At the r2SCAN+U level, RbLa₂CoO₅ (rubidium lanthanum cobalt oxide) in P4/mbm, no. 127 shows a magnetic moment per atom of 0.2 μB/atom.